Computed values

PBEsol run on Ga4ZnMn5 (space group P4/mmm, tetragonal) finished: B0 = 145 GPa
EAM (force field) run on Ni6Fe (space group R-3, rhombohedral) finished: B0 = 206 GPa
PBEsol run on HgGeSb2 (space group I-42d) finished: B0 = 48 GPa
PBEsol run on MgBaO2 (space group P3_121, trigonal) finished: B0 = 86 GPa
EAM (force field) run on Al4Ag6Ni5Cu (space group Fmm2, orthorhombic) finished: B0 = 114 GPa
PET-OMAD-S+D3(BJ) (machine-learned potential) run on Au4KCs3 (space group Im-3m, cubic) finished: B0 = 21 GPa
PBEsol run on Pt2NiCoZr4 (space group Pm, monoclinic) finished: B0 = 165 GPa
PET-OMat-S (machine-learned potential) run on Sn3InAl2Ir4 (space group Pm, monoclinic) finished: B0 = 138 GPa
PET-OMat-S (machine-learned potential) run on PtCu3Ni4Co2 (space group C2, monoclinic) finished: B0 = 185 GPa
PBEsol run on In3Pd7 (space group C2/m, monoclinic) finished: B0 = 164 GPa
MACE-MPA-0 (machine-learned potential) run on Pd3VTi5 (space group Fmm2, orthorhombic) finished: B0 = 148 GPa
MACE-MPA-0 (machine-learned potential) run on Be3HgTeS3 (space group R3m) finished: B0 = 63 GPa
PBEsol run on SnBa2Te3 (space group P-3m1, trigonal) finished: B0 = 36 GPa
MACE-MPA-0 (machine-learned potential) run on NbVO4 (space group P2/c, monoclinic) finished: B0 = 176 GPa
MACE-MPA-0 (machine-learned potential) run on InAlBa3O6 (space group Cmcm, orthorhombic) finished: B0 = 95 GPa
PET-OMAD-S (machine-learned potential) run on SnPdAg2 (space group P-6m2, hexagonal) finished: B0 = 99 GPa
PET-OMat-S (machine-learned potential) run on Ni6W7 (space group R-3m, rhombohedral) finished: B0 = 256 GPa
PET-OMat-S+D3(BJ) (machine-learned potential) run on Pt4TiZrHf2S16 (space group C2/m, monoclinic) finished: B0 = 43 GPa
PBEsol run on CrY2MgB (space group P4/mmm, tetragonal) finished: B0 = 70 GPa
r²SCAN run on InNb3 (space group P4/mmm, tetragonal) finished: B0 = 149 GPa
MACE-MPA-0 (machine-learned potential) run on Sn5GaFe8Ge2 (space group I4/mmm, tetragonal) finished: B0 = 64 GPa
PET-MAD-S 1.6 (machine-learned potential) run on Pb2Ga2Au5 (space group C2/m, monoclinic) finished: B0 = 72 GPa
r²SCAN run on PdMnTe4 (space group C2/m, monoclinic) (remark: doubtful) finished: B0 = 35 GPa
MACE-MPA-0+D3(BJ) (machine-learned potential) run on Zn3Mg2O5 (space group C2, monoclinic) finished: B0 = 132 GPa